Computed values

When MgIn2Se4 (P-42m, #111) is calculated with HSE06+D3, the volume is 28.2 Å³/atom.